crystal & symmetry & method & weight gain in the first step of sulfur uptake [%] \\
\hline
orthorhombic Fe₂Pt₅Al & Cmmm & DFT (r2SCAN) & 2.9 \\